First-principles data

Crystal  Symmetry  System  Theory  Remark  Result
CrIn12  Im-3  -  SevenNet-l3i5 (machine-learned potential)  not the ground state  bulk modulus K 40 GPa
rhombohedral In$_4$AlP$_4$Sb  R3m, rhombohedral  -  mBEEF  doubtful: the cell isn't fully relaxed  ΔH$_f$ -0.30 eV/atom
monoclinic Pt$_2$NiAgCo$_8$  P2/m, monoclinic  uniaxial [010] strain of -2%  PBEsol  -  unit-cell parameter a 5.191 Å; lattice parameter b 3.491 Å; unit-cell edge length c 8.225 Å; crystal density 12.04 g cm⁻³; nearest-neighbor distance averaged over all atoms 2.464 Å; shortest Ag–neighbor distance in the first coordination shell 2.595 Å
tetragonal PbSn$_2$Mg$_2$Te$_5$  I4mm, tetragonal  uniaxial [110] strain of +2%  PBEsol  -  strain energy per atom 3.904 meV/atom; uniaxial stress σ (positive in tension) 2.028 GPa
orthorhombic nickel monosilicide (NiSi)  Pmmn, orthorhombic  -  PBEsol  -  near-Fermi-level density of states (DOS, window half-width ≈ 0.2 eV) 0.278 states/eV per atom; average band velocity magnitude at E$_F$ 5.918 10⁵ m/s
cubic BeCd$_3$S$_4$  P-43m, cubic  -  r2SCAN  -  ν (Hill average) 0.342; longitudinal wave velocity of the polycrystalline aggregate 4.771 km s⁻¹; transverse acoustic velocity v$_T$ in polycrystalline form 2.337 km s⁻¹; Debye characteristic temperature from elastic data 278.1 K
orthorhombic Sc$_4$Fe$_3$Pd  Cmmm, orthorhombic  -  PBEsol  doubtful: it relaxed to a cell whose proportions differ from the given one's by over 8%  magnetic moment 0.18 μB/atom
PtPdGeSi  Pm  -  SevenNet-l3i5 (machine-learned potential)  -  lowest zone-centre optic mode frequency (negative when imaginary) 35.27 cm-1
MgHgZnTe3  Imm2  +3.6% shear strain between [010] and [001]  TPSS  -  orientationally averaged effective hole mass (harmonic average) 0.214 m_e
tetragonal HfZrTi$_2$Pd$_4$Cu$_4$Ga$_4$  I-42m, tetragonal  2.5 GPa  OFR2  -  near-Fermi-level density of states (DOS, window half-width ≈ 0.4 eV) 0.425 states/eV per atom
orthorhombic Pb$_5$Se$_2$S$_2$Te  Immm, orthorhombic  -  GAM  -  orientationally averaged effective hole mass (harmonic average) 0.167 m_e
rhombohedral In$_3$Al$_5$As$_3$Sb$_5$  R3m, rhombohedral  cell parameters taken from Ga$_3$Al$_5$As$_3$Sb$_5$  HSE06  -  calculated bandgap 0.58 eV
monoclinic Hf$_2$RuPdP$_2$  Cm, monoclinic  -  HSE06  -  energy relative to the I-42d ordering 9.982 meV/atom
orthorhombic Pt$_{10}$PbGe  Pmmm, orthorhombic  -  r2SCAN  -  crystal density 19.44 g cm⁻³; nearest-neighbor distance averaged over all atoms 2.759 Å; unit-cell parameter a 3.955 Å; lattice parameter b 4.065 Å; unit-cell edge length c 11.85 Å; average nearest-neighbor distance at the 12-coordinate Ge site 2.761 Å
tetragonal CdHg$_2$ZnTe$_4$  I-4, tetragonal  (001) in-plane biaxial strain of -0.8%  HSE06  -  unit-cell parameter a 6.401 Å; unit-cell edge length c 13.05 Å; crystal density 6.765 g cm⁻³; nearest-neighbor distance averaged over all atoms 2.730 Å; shortest Cd–neighbor distance in the first coordination shell 2.829 Å; maximum first-shell Cd–neighbour separation r$_{max}$ 2.829 Å
tetragonal Nb$_8$Au  I4/mmm, tetragonal  (001) in-plane biaxial strain of +1%  PBEsol  -  near-Fermi-level density of states (DOS, window half-width ≈ 0.2 eV) 0.860 states/eV per atom; strain energy per atom 2.933 meV/atom; mean in-plane stress (negative in compression) 2.672 GPa